Computed values

## clean Cu(111), surface Cu atom (bonded to 9 Cu, and to N and Co of the adsorbate; 0.1 Å below the adsorbate-free surface's top heavy atom) beside intact adsorbed Co(CO)3(NO), coverage = 1.14/nm2
RPBE ΔSCF on r2SCAN+rVV10 geometries results
remark: its lab check passed, but had no case like this
Cu 2p3/2 core-level binding energy relative to EF (calibrated against one experimental peak): 932.98 eV
Cu 2p3/2 BE shift from the substrate signal: 0.17 eV